Computed values

Within DFT-HSE06, a H<sub>i</sub> center in CdZnSi<sub>2</sub>P<sub>4</sub> (I-4, #82) is found to have a charge-state transition level (+1/−1) referenced to the VBM of 1.52 eV and a charge-state transition level (+1/−1) under the CBM of 0.61 eV.

Within r2SCAN+rVV10 with HSE06 band edges, neodymium replacing tin in monoclinic SnTiO3 (No. 11) (remark: further charges may be stable; 4f levels left out) is found to have a charge-state transition level (+1/0) referenced to the VBM of 2.45 eV and a donor ionization energy (+1/0) of 0.63 eV.

Within r2SCAN with HSE06 band edges, Cl on S's site in In2S3 (R-3c) (remark: further charges may be stable) is found to have a charge-state transition level (+1/0) referenced to the VBM of 1.39 eV and a donor ionization energy (+1/0) of 0.00 eV.

Within r2SCAN with HSE06 band edges, a Ni<sub>Zn</sub> center in ZnAl<sub>10</sub>O<sub>16</sub> (R3m, #160) (remark: further charges may be stable) is found to have a charge-state transition level (+1/0) referenced to the VBM of 1.86 eV, a donor ionization energy (+1/0) of 4.55 eV, an acceptor ionization energy (0/−1) of 5.16 eV and a charge-state transition level (0/−1) under the CBM of 1.25 eV.

A Pb<sub>i</sub> center in cerussite (PbCO<sub>3</sub>) was studied in r2SCAN with HSE06 band edges (remark: further charges may be stable), where its charge-state transition level (+4/+2) referenced to the VBM equals 0.34 eV, its charge-state transition level (+4/+2) under the CBM equals 4.29 eV, its charge-state transition level (+2/0) referenced to the VBM equals 3.21 eV and its charge-state transition level (+2/0) under the CBM equals 1.42 eV.

P on Si's site in high-pressure clinoenstatite (MgSiO3) (C2/c) was studied in r2SCAN with HSE06 band edges, where its charge-state transition level (+1/0) referenced to the VBM equals 4.73 eV and its donor ionization energy (+1/0) equals 1.91 eV.

A Pb<sub>Bi</sub> center in Bi<sub>2</sub>Ge<sub>3</sub>O<sub>9</sub> (P6<sub>3</sub>/m, #176) was studied in DFT-HSE06, where its charge-state transition level (+1/0) referenced to the VBM equals 0.74 eV, its donor ionization energy (+1/0) equals 3.79 eV, its acceptor ionization energy (0/−1) equals 1.02 eV and its charge-state transition level (0/−1) under the CBM equals 3.51 eV.

Se on Si's site in Ag2CdSiSe4 (I-42m) was studied in DFT-HSE06, where its charge-state transition level (+1/0) referenced to the VBM equals 0.14 eV, its donor ionization energy (+1/0) equals 1.26 eV, its acceptor ionization energy (0/−1) equals 1.29 eV and its charge-state transition level (0/−1) under the CBM equals 0.11 eV.